Calculated properties

ZrSn2S3Se3 (space group P3m1) was studied in r2SCAN+rVV10 (remark: doubtful: it includes the strain energy of another functional's geometry), where its formation energy from the elements equals -0.90 eV per atom.
AgMgBO3 (space group P-1, triclinic) was studied in DFT (LDA), where its formation energy from the elements equals -2.22 eV per atom.